Calculated properties

Calculations on the (11-20) surface of BaVF6 (space group R-3m) (3.7 Å film) with r2SCAN meta-GGA yield an ionization energy of 6.14 eV. With WC, we obtain for the Ti<sub>4</sub>RuPd (101) surface (space group No. 123) (11.7 Å thick layer) a density of states within about 0.2 eV of the Fermi level of 0.917 states/eV per atom.